First-principles data

1. rhombohedral NaLiTaNbO$_{6}$ (R3), +3% biaxial strain parallel to (11$\bar{2}$0): PET-OMAD-S (machine-learned potential) cell volume per atom 11.9 Å³/atom
2. AlB2-type YSi$_{2}$: DFT-LDA lowest optical phonon frequency at Γ (imaginary shown as negative) 124.6 cm^-1
3. orthorhombic CoPd$_{2}$Si$_{6}$ (Immm): DFT (PBEsol) mass density 5.590 g cm⁻³, average nearest-neighbor distance ⟨d$_{NN}$⟩ 2.343 Å, cell length a 3.889 Å, b 5.726 Å, c-axis length 11.75 Å, ⟨d⟩ from the Pd site to its 8 NNs 2.475 Å
4. cubic Rb$_{3}$CsCl$_{3}$I (Pm$\bar{3}$m): DFT-LDA cell volume per atom 37.5 Å³/atom
5. Ni3Ag3Sn2 (P4mm), +3% shear strain between [110] and [001]: vdW-DF-cx density of states N(E) averaged over approximately E$_{F}$ ± 0.2 eV 0.616 states/eV per atom, total energy per atom referenced to zero strain 2.328 meV per atom, stress in shear 1.610 GPa
6. Ca2HgSb (Fm-3m), +3% biaxial strain in the (111) plane: DFT (PBEsol) cell length a 7.657 Å, mass density 5.964 g cm⁻³, average nearest-neighbor distance ⟨d$_{NN}$⟩ 3.203 Å, min. Ca–1NN distance 3.198 Å, maximum distance from Ca to its first-shell neighbors 3.354 Å, (111) out-of-plane strain -1.950 %
7. monoclinic Sc$_{3}$GaAl$_{2}$N$_{6}$ (Cm): DFT (PBEsol) cell volume per atom 12.4 Å³/atom
8. monoclinic Pt$_{3}$PdGe$_{2}$Si$_{2}$ (Pm), -0.8% uniaxial strain parallel to [001]: DFT-LDA density of states N(E) averaged over approximately E$_{F}$ ± 0.2 eV 0.251 states/eV per atom
9. tetragonal NaNbO3 (P4/mbm): DFT (PBEsol) energy difference ΔE with respect to the Cmcm phase 3.40 meV per atom
10. monoclinic NiLiSe$_{2}$S$_{2}$ (P2/m): DFT (PBEsol) ⟨d⟩ from the Li site to its 6 NNs 2.568 Å
11. rhombohedral CdSiN$_{2}$ (R3m): DFT-LDA C$_{44}$ 48.81 GPa
12. monoclinic caesium hydrogen sulfate: DFT-LDA m$_{e}$* 0.51 m0